Calculated properties

## CdC2O4 (cadmium(II) oxalate) (P2_1/c, No. 14)
r²SCAN+rVV10 results
lowest optical vibration: 83 cm⁻¹
highest vibration at Γ, with the longitudinal shift: 1744 cm⁻¹
total width of the hyperbolic ranges: 374 cm⁻¹
lowest polar vibration: 83 cm⁻¹

## K2NiTe (Cmcm, No. 63)
r²SCAN+rVV10 results
lowest optical vibration: -63 cm⁻¹
highest vibration at Γ, with the longitudinal shift: 252 cm⁻¹

## VO2F (vanadium dioxide fluoride) (Cc, No. 9)
r²SCAN+rVV10 results
lowest optical vibration: 112 cm⁻¹
highest vibration at Γ, with the longitudinal shift: 1041 cm⁻¹

## Cu2ZrSeI4 (I4, No. 79)
r²SCAN+rVV10 results
lowest optical vibration: 53 cm⁻¹
highest vibration at Γ, with the longitudinal shift: 283 cm⁻¹